Calculated properties

| crystal | space group | system | theory | remark | result |
|---|---|---|---|---|---|
| gallium selenide Ga2Se3 | I41md, #109 | biaxially strained by -1.2% in the (001) plane | PBEsol+D3(BJ) | - | energy difference ΔE with respect to the unstrained lattice 2.127 meV/atom; mean in-plane normal stress in the tension-positive convention -1.040 GPa |
| CGe2Si | Pmm2, #25 | +3% (001) biaxial strain, out-of-plane dimension fixed | optPBE-vdW | doubtful: the k-mesh, or the interpolation on it, may be too coarse | energy difference ΔE with respect to the unstrained lattice 19.19 meV/atom; mean in-plane normal stress in the tension-positive convention 5.889 GPa |
| B20 GeRu | P213, #198 | under uniaxial strain of +2% in the [111] direction | DFT (PBEsol) | - | energy difference ΔE with respect to the unstrained lattice 5.046 meV/atom; σ_uniaxial (tensile > 0) 5.715 GPa |
| magnesium cadmium zinc sulfide MgCd2Zn2S5 | Imm2, #44 | +1% (001) biaxial strain, out-of-plane dimension fixed | PET-OMat-S (machine-learned potential) | - | energy difference ΔE with respect to the unstrained lattice 1.778 meV/atom; mean in-plane normal stress in the tension-positive convention 1.210 GPa |